Simulation summary

- clean copper (100) surface, ordered monolayer of the phosphonic acid C8H19O3P (R-PO(OH)2 → RPO3* + H2, R = octyl), 4.51 molecules per nm², 2 per cell: rev-vdW-DF2 (remark: this kind of calculation missed its lab check; such changes were mostly too negative) change in work function on coating -0.04 eV